{"compound": "Rh growth on Rh(111) by thermal ALD with Rh(Me-amd)(CO)2–O3–H2 cycles", "system": "doses: 10 Pa for 2 s then 100 Pa for 10 s then 100 Pa for 10 s, with 5 s purges, Me-amd: N,N'-dimethylacetamidinate", "method": "a mean-field microkinetic model on optB88-vdW//rev-vdW-DF2 (worse than guessing on published processes)", "remark": "this model missed its lab check; depends on steps whose barriers are unknown; the model has no sink for the precursor's carbon, so any that stays limits growth; unlimited, CVD-like growth from an endless supply of gas, with solid C favoured", "net growth per cycle (GPC) of Rh at 300 °C [atoms/nm²]": 5.4, "net growth per cycle (GPC) of Rh at 400 °C [atoms/nm²]": 36}
{"compound": "thermal ALD of RhSi on Si-terminated MnP-type RhSi(011) (axes b < a < c) from [RhCl(PF3)2]2, then SiH3Cl", "system": "doses: 10 Pa for 2 s then 100 Pa for 10 s, with 5 s purges", "method": "a mean-field microkinetic model on r2SCAN+rVV10//rev-vdW-DF2 (worse than guessing on published processes)", "remark": "this model missed its lab check; growth from the precursor alone may be false; some by-products' volatility is assumed; saturation is unsure, as dense layers rebuild the surface; no growth of RhSi; that may be false, as this functional puts deposition too far uphill; not yet steady", "net growth per cycle (GPC) of Rh at 100 °C [atoms/nm²]": 0.00, "net growth per cycle (GPC) of Si at 100 °C [atoms/nm²]": 0.00}